DFT results

crystal	symmetry	case	functional	energy of substitution [eV]
Hg$_{2}$SnSiP$_{4}$	I$\bar{4}$	arsenic-on-phosphorus substitution, 1-in-16 replacement	DFT (r2SCAN)	0.07
CdI2-type zirconium ditelluride	-	copper-on-zirconium substitution, 1-in-9 replacement	rVV10	3.57